Relaxed structures from a DFT study of Mn on Al's site at the As core of the 30° Shockley partial in AlAs (F-43m)

They can include metastable forms and reference structures, such as a clean host or a free molecule. Learned potentials proposed many of the starting structures, and made any amorphous part.

The defect in the dipole's cell (Al287As288Mn, net moment 6 μB), relaxed in r2SCAN:
576
Lattice="21.4726 -19.6914 0.9582 20.3661 19.6914 -0.876 0 0 16.0645" pbc="T T T"
As 12.51 9.414 -0.375
Al 14.846 10.222 -0.254
Al 28.768 10.24 -0.314
As 17.216 6.141 -0.202
As 24.185 6.134 -0.173
Al 19.537 6.95 -0.171
Al 26.493 6.952 -0.23
As 19.513 9.409 -0.188
As 26.464 9.406 -0.234
Al 21.831 10.223 -0.182
As 14.877 12.69 -0.233
Al 17.21 13.504 -0.158
Al 24.147 13.498 -0.179
As 21.946 2.856 -0.086
Al 17.287 3.684 -0.136
Al 24.252 3.678 -0.114
As 21.833 12.681 -0.149
As 17.277 15.967 -0.072
As 24.167 15.954 -0.105
Al 15.232 0.418 0.046
Al 22.069 0.401 0.036
Al 19.611 16.804 -0.047
As 12.993 -0.471 0.141
As 17.593 -3.69 0.205
Al 26.912 -2.866 0.229
Al 13.019 -2.924 0.283
As 29.339 -6.945 0.38
As 31.688 -3.598 0.374
Al 10.744 -6.301 0.467
Al 31.669 -6.092 0.475
As 10.779 -3.893 0.475
As 8.402 -7.013 0.593
Al 6.1 -2.903 0.706
Al 34.046 -2.855 0.811
As 6.135 -0.44 0.834
Al 3.904 0.445 0.945
As 41.28 -0.424 1.057
Al 38.987 0.414 1.117
As 34.258 -0.395 1.194
As 4.204 2.888 1.18
Al 6.566 3.676 1.266
As 6.659 6.146 1.363
Al 34.578 3.77 1.464
As 34.591 6.211 1.506
Al 9.012 6.946 1.571
Al 11.344 10.26 1.611
As 11.441 2.823 1.661
As 32.258 3.044 1.662
As 13.702 6.135 1.715
Al 29.95 7.015 1.656
As 29.939 9.457 1.676
As 9.584 -0.597 1.762
Al 13.735 3.666 1.779
Al 27.707 3.696 1.829
As 20.705 6.134 1.845
As 27.66 6.151 1.774
Al 16.026 6.948 1.792
Al 23.019 6.95 1.835
As 16.022 9.413 1.766
As 22.992 9.406 1.822
Al 18.347 10.225 1.819
Al 25.305 10.222 1.782
As 25.299 12.676 1.813
As 18.459 2.862 1.898
As 25.415 2.861 1.9
Al 20.771 3.677 1.909
As 18.366 12.688 1.852
Al 20.688 13.508 1.87
Al 23.062 16.805 1.932
As 23.258 -0.422 2.047
As 30.12 -0.421 1.999
Al 25.559 0.406 2.013
As 20.741 15.968 1.954
As 16.305 -0.414 2.11
Al 11.778 0.438 2.053
Al 18.605 0.41 2.06
Al 32.264 0.674 2.107
As 18.762 -16.815 2.197
Al 21.08 -15.984 2.16
As 21.147 -13.525 2.241
Al 23.474 -12.709 2.25
As 21.082 -3.691 2.185
Al 16.437 -2.868 2.214
Al 23.398 -2.877 2.188
Al 16.539 -12.682 2.301
As 16.535 -10.231 2.33
As 23.496 -10.246 2.28
Al 18.851 -9.418 2.284
Al 25.826 -9.434 2.325
As 18.826 -6.962 2.27
As 25.816 -6.968 2.298
Al 21.143 -6.148 2.252
As 14.141 -3.708 2.313
As 28.104 -3.683 2.279
Al 30.434 -2.857 2.328
Al 14.183 -6.163 2.352
Al 28.144 -6.149 2.369
Al 9.563 -2.995 2.397
As 30.489 -10.263 2.458
Al 11.895 -9.445 2.463
As 11.881 -7 2.497
As 32.84 -6.947 2.513
Al 7.241 -6.2 2.612
Al 35.184 -6.17 2.723
As 7.254 -3.753 2.666
Al 7.458 0.433 2.724
As 35.242 -3.702 2.805
Al 37.599 -2.894 2.901
As 2.842 -0.424 2.97
Al 0.554 0.42 3.026
As 37.821 -0.435 3.104
Al 35.545 0.405 3.18
As 7.753 2.81 3.214
As 35.681 2.873 3.434
Al 33.437 7.005 3.536
As 10.181 6.113 3.576
As 12.522 9.43 3.641
Mn 10.159 3.569 3.684
Al 31.107 3.844 3.677
As 31.103 6.267 3.662
Al 12.482 6.947 3.69
Al 28.777 10.251 3.699
As 14.938 2.86 3.838
As 28.865 2.878 3.836
As 17.209 6.131 3.814
As 24.189 6.138 3.841
Al 19.531 6.946 3.847
Al 26.495 6.966 3.785
As 19.514 9.407 3.829
As 26.47 9.419 3.781
Al 14.849 10.237 3.762
Al 21.833 10.226 3.835
As 14.873 12.706 3.787
Al 24.163 13.51 3.837
As 21.947 2.858 3.925
Al 17.263 3.671 3.886
Al 24.248 3.682 3.9
As 21.846 12.687 3.867
Al 17.206 13.51 3.862
As 24.218 15.972 3.911
Al 22.091 0.404 4.042
Al 28.959 0.414 3.999
As 17.261 15.972 3.954
Al 19.594 16.803 3.973
As 19.795 -0.419 4.061
As 26.681 -0.424 4.059
Al 15.073 0.414 4.082
As 22.217 -16.811 4.164
Al 17.623 -15.983 4.222
Al 24.553 -15.988 4.172
As 17.608 -3.695 4.218
As 24.577 -3.697 4.219
Al 19.913 -2.873 4.185
As 12.741 -0.425 4.195
As 17.674 -13.522 4.295
As 24.63 -13.526 4.259
Al 19.993 -12.702 4.258
Al 26.972 -12.718 4.322
As 20.005 -10.242 4.289
As 26.998 -10.246 4.345
Al 22.328 -9.428 4.285
As 15.356 -6.975 4.343
As 22.309 -6.967 4.268
Al 24.634 -6.157 4.293
Al 17.664 -6.15 4.279
Al 12.957 -2.87 4.302
Al 26.897 -2.875 4.255
As 13.07 -10.249 4.439
Al 15.379 -9.425 4.35
As 29.341 -6.948 4.402
As 31.701 -3.608 4.396
Al 29.334 -9.429 4.452
Al 10.689 -6.139 4.489
Al 31.673 -6.103 4.493
As 10.644 -3.653 4.501
As 8.395 -6.991 4.607
Al 6.176 -2.898 4.724
Al 34.072 -2.877 4.811
As 6.433 -0.44 4.818
Al 4.098 0.415 4.942
As 41.21 -0.424 5.087
Al 32.234 0.675 5.083
As 34.377 -0.434 5.183
Al 38.92 0.418 5.156
As 4.253 2.87 5.213
Al 6.615 3.659 5.226
As 6.673 6.132 5.366
Al 34.584 3.766 5.465
As 34.592 6.208 5.526
Al 9.021 6.943 5.531
As 32.274 3.024 5.643
Al 11.345 10.261 5.622
As 13.69 6.112 5.722
Al 29.943 7.025 5.69
As 29.936 9.464 5.696
As 11.458 2.747 5.762
Al 13.746 3.637 5.841
Al 27.693 3.703 5.834
As 27.653 6.157 5.788
Al 16.017 6.938 5.805
As 16.018 9.405 5.778
As 22.991 9.404 5.839
Al 18.345 10.221 5.834
Al 25.304 10.217 5.801
As 25.295 12.67 5.835
As 18.464 2.862 5.91
As 25.403 2.861 5.915
Al 20.776 3.676 5.924
As 20.707 6.133 5.86
Al 23.021 6.948 5.85
As 18.367 12.684 5.865
Al 20.69 13.507 5.882
Al 23.067 16.809 5.933
As 30.23 -0.385 5.988
Al 18.619 0.409 6.045
Al 25.52 0.406 6.05
As 20.746 15.968 5.96
As 16.324 -0.421 6.06
As 23.229 -0.426 6.074
As 18.746 -16.814 6.22
Al 21.069 -15.984 6.182
As 21.077 -3.694 6.207
Al 16.437 -2.873 6.213
Al 23.391 -2.879 6.209
As 21.142 -13.524 6.259
Al 16.538 -12.683 6.319
Al 23.469 -12.703 6.266
As 23.494 -10.241 6.296
Al 18.849 -9.419 6.303
Al 25.826 -9.43 6.342
As 18.822 -6.963 6.291
As 25.82 -6.964 6.315
Al 21.139 -6.151 6.271
As 14.141 -3.714 6.287
As 28.117 -3.671 6.294
Al 30.448 -2.831 6.338
Al 11.698 0.394 6.314
As 16.534 -10.231 6.352
Al 11.894 -9.449 6.447
As 11.883 -7.006 6.442
Al 14.186 -6.167 6.35
Al 28.149 -6.141 6.387
As 30.491 -10.264 6.49
As 32.838 -6.946 6.536
Al 7.237 -6.215 6.641
Al 9.541 -3.004 6.638
Al 35.178 -6.157 6.747
As 7.236 -3.773 6.723
As 35.223 -3.686 6.845
Al 37.578 -2.88 6.927
As 2.866 -0.416 6.914
Al 0.571 0.42 6.995
Al 7.382 0.446 6.952
As 37.736 -0.416 7.147
As 9.555 -0.604 7.264
Al 35.439 0.45 7.277
As 7.794 2.864 7.276
As 35.656 2.901 7.465
Al 10.202 3.59 7.634
As 10.174 6.079 7.595
Al 33.427 7.012 7.554
Al 31.102 3.769 7.683
As 31.112 6.215 7.667
Al 12.505 6.931 7.702
As 12.512 9.413 7.655
Al 28.768 10.238 7.72
As 28.843 2.889 7.839
As 17.217 6.142 7.827
Al 26.492 6.953 7.809
As 19.514 9.41 7.846
As 26.464 9.406 7.8
Al 14.845 10.226 7.773
As 14.874 12.695 7.797
As 14.993 2.857 7.868
As 21.945 2.855 7.946
Al 17.299 3.685 7.909
Al 24.25 3.678 7.923
As 24.184 6.133 7.861
Al 19.538 6.951 7.862
Al 21.833 10.224 7.851
As 21.836 12.683 7.884
Al 17.208 13.508 7.873
Al 24.15 13.501 7.854
As 24.174 15.958 7.929
As 26.716 -0.415 8.046
Al 29.002 0.445 7.959
As 17.272 15.971 7.959
Al 19.607 16.806 7.983
As 19.76 -0.417 8.086
Al 15.248 0.415 8.087
Al 22.066 0.4 8.07
As 22.222 -16.812 8.174
Al 17.609 -15.983 8.246
Al 24.557 -15.987 8.178
As 17.591 -3.69 8.236
As 24.582 -3.694 8.232
Al 19.9 -2.871 8.202
As 13.013 -0.482 8.194
As 17.671 -13.523 8.314
As 24.633 -13.526 8.267
Al 19.99 -12.703 8.276
Al 26.977 -12.729 8.323
As 20.006 -10.243 8.305
Al 22.328 -9.428 8.302
As 22.312 -6.968 8.284
Al 24.635 -6.154 8.308
Al 17.652 -6.147 8.297
Al 13.025 -2.934 8.326
Al 26.902 -2.867 8.268
As 26.997 -10.256 8.359
Al 15.366 -9.42 8.367
As 15.339 -6.966 8.362
As 29.337 -6.949 8.422
As 31.69 -3.604 8.414
As 13.05 -10.228 8.456
Al 29.329 -9.428 8.469
Al 10.746 -6.306 8.499
Al 31.668 -6.094 8.511
As 10.782 -3.898 8.507
As 8.403 -7.015 8.626
Al 6.108 -2.896 8.74
Al 34.044 -2.822 8.852
As 6.156 -0.425 8.874
Al 3.916 0.445 8.981
As 41.261 -0.421 9.083
Al 38.962 0.413 9.143
As 34.198 -0.372 9.234
As 4.241 2.887 9.228
Al 6.611 3.681 9.281
As 6.657 6.144 9.396
Al 34.54 3.76 9.505
As 34.586 6.205 9.541
Al 9.008 6.923 9.573
Al 11.345 10.256 9.64
As 11.446 2.816 9.721
As 32.235 3.022 9.669
As 13.705 6.135 9.741
Al 29.953 7.01 9.694
As 29.94 9.453 9.708
As 9.6 -0.615 9.794
Al 13.768 3.673 9.827
As 27.662 6.146 9.807
Al 16.034 6.95 9.822
As 16.02 9.414 9.795
Al 25.306 10.221 9.817
As 25.3 12.676 9.846
As 18.47 2.86 9.938
As 25.419 2.859 9.934
Al 20.781 3.677 9.947
Al 27.716 3.689 9.875
As 20.708 6.134 9.878
Al 23.022 6.949 9.87
As 22.993 9.406 9.856
Al 18.347 10.227 9.85
As 18.363 12.689 9.883
Al 20.687 13.509 9.901
As 30.079 -0.432 9.972
As 20.74 15.97 9.983
Al 23.061 16.806 9.962
As 16.317 -0.418 10.149
As 23.255 -0.423 10.08
Al 11.792 0.404 10.104
Al 18.616 0.408 10.099
Al 25.556 0.404 10.053
As 18.752 -16.817 10.231
Al 21.071 -15.986 10.194
As 21.08 -3.693 10.217
Al 16.443 -2.872 10.25
Al 23.395 -2.878 10.221
As 21.144 -13.527 10.273
Al 16.53 -12.685 10.335
Al 23.471 -12.71 10.28
As 23.491 -10.248 10.312
Al 18.848 -9.42 10.315
As 18.824 -6.964 10.301
As 25.811 -6.974 10.33
Al 21.14 -6.149 10.283
As 28.094 -3.69 10.312
Al 30.415 -2.839 10.349
Al 32.209 0.67 10.331
As 16.533 -10.233 10.361
Al 25.821 -9.438 10.355
Al 14.185 -6.168 10.387
Al 28.137 -6.151 10.404
As 14.147 -3.714 10.353
Al 9.568 -3.013 10.432
As 30.495 -10.283 10.499
Al 11.895 -9.448 10.497
As 11.883 -7.003 10.53
As 32.838 -6.951 10.548
Al 7.242 -6.204 10.646
As 7.256 -3.755 10.7
Al 35.181 -6.164 10.754
As 35.238 -3.699 10.838
Al 7.501 0.418 10.766
Al 37.592 -2.888 10.933
As 2.837 -0.422 10.996
As 37.81 -0.431 11.132
Al 0.546 0.42 11.05
Al 35.515 0.379 11.224
As 7.82 2.827 11.288
As 35.661 2.859 11.466
As 10.179 6.074 11.622
Al 33.433 7.003 11.57
Al 10.195 3.586 11.651
Al 31.14 3.828 11.714
As 31.105 6.258 11.697
Al 12.509 6.931 11.728
As 12.511 9.412 11.674
Al 28.781 10.246 11.733
As 17.21 6.132 11.846
Al 26.501 6.961 11.82
As 26.473 9.416 11.814
Al 14.844 10.227 11.793
As 14.867 12.696 11.816
As 14.948 2.855 11.877
As 28.889 2.86 11.867
Al 17.277 3.673 11.923
Al 24.259 3.679 11.937
As 24.193 6.136 11.876
Al 19.534 6.948 11.879
As 19.514 9.408 11.86
Al 21.834 10.227 11.867
As 21.846 12.689 11.898
Al 17.201 13.507 11.893
Al 24.163 13.511 11.869
As 24.218 15.975 11.942
Al 28.991 0.385 12.019
As 21.957 2.857 11.962
As 17.257 15.969 11.983
Al 19.589 16.802 12.003
As 19.806 -0.421 12.1
As 26.692 -0.421 12.093
Al 15.085 0.408 12.12
Al 22.102 0.403 12.082
As 22.221 -16.811 12.192
Al 24.558 -15.985 12.201
Al 19.918 -2.875 12.219
As 12.749 -0.429 12.241
Al 17.598 -15.99 12.252
As 17.669 -13.527 12.326
As 24.629 -13.524 12.291
Al 19.987 -12.703 12.288
As 20.002 -10.243 12.32
Al 22.324 -9.427 12.316
As 22.307 -6.967 12.3
Al 17.666 -6.152 12.313
Al 24.631 -6.157 12.324
As 17.613 -3.698 12.253
As 24.575 -3.698 12.251
Al 12.96 -2.881 12.341
Al 26.893 -2.87 12.286
Al 26.968 -12.715 12.355
As 26.996 -10.246 12.376
Al 15.38 -9.428 12.383
As 15.359 -6.979 12.377
As 29.344 -6.951 12.432
As 31.705 -3.592 12.418
As 13.071 -10.25 12.473
Al 29.334 -9.433 12.483
Al 10.691 -6.144 12.523
Al 31.673 -6.087 12.521
As 10.647 -3.657 12.538
As 8.397 -6.995 12.64
Al 6.176 -2.895 12.753
As 6.433 -0.431 12.845
Al 34.083 -2.857 12.851
Al 32.285 0.669 12.929
Al 4.093 0.415 12.968
As 41.21 -0.425 13.113
Al 38.921 0.415 13.179
As 4.264 2.871 13.236
As 34.423 -0.444 13.27
Al 6.621 3.672 13.301
As 6.664 6.139 13.405
Al 34.571 3.765 13.498
As 34.597 6.209 13.558
Al 9.01 6.926 13.602
As 11.391 2.792 13.744
As 32.286 2.999 13.691
Al 29.951 7.017 13.723
As 29.939 9.458 13.731
Al 11.345 10.259 13.659
As 13.692 6.117 13.766
As 27.661 6.148 13.822
Al 16.025 6.939 13.84
As 16.016 9.404 13.811
Al 25.304 10.217 13.831
As 18.471 2.86 13.943
Al 13.737 3.648 13.855
Al 27.716 3.691 13.858
As 20.709 6.133 13.892
Al 23.023 6.948 13.881
As 22.991 9.404 13.87
Al 18.344 10.221 13.865
As 18.365 12.683 13.895
As 25.294 12.67 13.866
Al 20.688 13.507 13.913
As 30.288 -0.361 14.018
As 25.419 2.86 13.951
Al 20.782 3.677 13.956
As 20.743 15.968 13.989
Al 23.064 16.809 13.963
As 16.329 -0.423 14.097
As 23.249 -0.424 14.115
Al 18.623 0.408 14.078
Al 25.546 0.404 14.087
As 18.74 -16.815 14.243
Al 21.061 -15.982 14.205
As 21.081 -3.693 14.242
Al 16.441 -2.876 14.247
Al 23.396 -2.878 14.242
As 21.14 -13.522 14.288
Al 23.466 -12.699 14.297
As 23.493 -10.238 14.326
Al 18.851 -9.418 14.336
As 18.825 -6.962 14.325
As 25.82 -6.961 14.345
Al 21.142 -6.149 14.305
As 14.145 -3.719 14.322
As 28.123 -3.667 14.319
Al 11.66 0.398 14.326
Al 16.539 -12.682 14.35
As 16.537 -10.23 14.385
Al 25.824 -9.427 14.373
Al 14.188 -6.171 14.383
Al 28.15 -6.135 14.413
Al 30.448 -2.799 14.353
As 30.495 -10.281 14.514
Al 11.895 -9.45 14.48
As 11.884 -7.007 14.477
As 32.836 -6.947 14.563
Al 7.237 -6.216 14.671
Al 9.539 -3.003 14.672
Al 35.179 -6.168 14.781
As 7.234 -3.772 14.752
As 35.23 -3.701 14.876
As 2.861 -0.417 14.94
Al 37.583 -2.883 14.961
Al 0.568 0.421 15.021
Al 7.366 0.448 14.991
As 37.778 -0.422 15.193
As 9.538 -0.601 15.296
Al 35.493 0.448 15.288
As 7.779 2.863 15.332
As 35.671 2.9 15.491
As 10.168 6.084 15.647
Al 33.431 7.014 15.58
Al 10.185 3.595 15.701
Al 31.123 3.763 15.696
As 31.119 6.21 15.708
Al 12.5 6.932 15.751
As 14.977 2.86 15.883
As 28.861 2.89 15.879
Al 29.054 0.447 15.975
As 19.763 -0.416 16.119
As 26.757 -0.412 16.093
As 22.215 -16.811 16.194
Al 24.546 -15.982 16.198
Al 19.902 -2.871 16.235
Al 17.618 -15.981 16.275
As 17.676 -13.521 16.345
As 24.63 -13.522 16.296
Al 19.993 -12.701 16.307
As 20.009 -10.241 16.338
Al 22.331 -9.425 16.335
As 22.316 -6.965 16.317
Al 24.64 -6.151 16.34
Al 17.654 -6.146 16.33
As 24.589 -3.69 16.266
Al 26.973 -12.721 16.371
As 26.996 -10.249 16.388
Al 15.368 -9.42 16.4
As 15.341 -6.966 16.396
As 13.051 -10.227 16.489
Al 29.33 -9.425 16.496
